Simulation summary

[LAK on r2SCAN geometries] glassy InGaZnO₄, Zn atom (bonded to 5 O; 3.91 Å from the defect) at an O vacancy (charge 0; the missing O was bonded to 1 In and 3 Zn; nearest metals Zn at 1.7 Å, Zn at 1.9 Å, In at 2.0 Å, Zn at 2.5 Å and Ga at 3.5 Å) (remark: such values missed their lab check; a learned potential made the glass; it may ionize in a larger cell): C_Q (e²qQ/h) of ⁶⁷Zn = 24.0 MHz